DFT results

Q: What does HSE06 ΔSCF on r2SCAN geometries give for an O atom (neighbours Zn at 1.87 Å (which has 4 O), Zn at 1.94 Å (5 O), Zn at 2.01 Å (5 O), Ga at 2.06 Å (4 O); 3.72 Å from the defect) at interstitial H (charge -1; as H on metal; nearest metals Ga at 1.7 Å, In at 2.3 Å, Ga at 2.5 Å, Ga at 2.6 Å and Zn at 3.1 Å) in amorphous InGaZnO4 cooled from the melt at 270 K/ps (remark: not checked against measurements; a learned potential made the glass; usually not the lowest form at this charge; without the cell's charged background, about 0.2 eV higher per unit of positive charge)?
A: The oxygen 1s core-level binding energy minus its mean value in the film without defects is -0.16 eV.

Task: estimate the HSE06 ΔSCF on r2SCAN+rVV10 geometries result for an O atom (in C9H17N2O3Zr; bonded to C and O; accepting an H bond from O) of the adsorbed product of the step O-Zr(C5H5)(NMe2)2* + O3 → O-Zr(C5H5)(NMe2)(NMeCH2-OOOH)* (earlier: ZrCp(NMe2)3 binds at O-H and loses NMe2 as HNMe2) on OH-terminated α-cristobalite SiO2(101) bearing 4.9 single Si–OH groups per square nanometer (coverage 0.61 per nm²) (remark: not checked against measurements; the product may have lower forms; less sure, as electrons probably drifted into a level that the hole pulls down).
Answer: O 1s core-level shift with respect to O bound to another O in gaseous O3 -2.64 eV

Q: What does HSE06 ΔSCF give for an O atom (bonded to 3 Si at 1.74 to 1.83 Å; 1.8 Å from the defect's centre; 6.1 Å into the amorphous SiO2 from the interface) at a Si dangling bond (backed by three O) (charge +1; 4.3 Å into the amorphous SiO2 from the interface) in a stack of (001)Si/SiO2 structure (model no. 4) (remark: atoms' shifts narrowly missed their lab check; one small model of the interface)?
A: The O 1s chemical shift from the average binding energy in the bulk-like region of the amorphous SiO2 in the absence of the defect is 2.81 eV.